{"formula": "ZnSb₂ (zinc antimonide)", "sg": "P4₃2₁2, no. 96", "xc": "DFT (r2SCAN)", "ρ [g/cm³]": 6.23, "atomization energy per atom [eV/atom]": 2.19}
{"formula": "AlMo₃O₈ (aluminum molybdenum oxide)", "sg": "P1̄, no. 2", "xc": "DFT (r2SCAN)", "ρ [g/cm³]": 5.84, "E_hull (compound itself excluded from the hull) [meV/atom]": 45, "atomization energy per atom [eV/atom]": 5.90, "electronic density of states at the Fermi level N(EF) [per eV per atom]": 0.16}